First-principles data

## Zr2TaNbN4 (P-6m2)
PBE results
lattice constant a: 3.068 Å
lattice constant c: 11.16 Å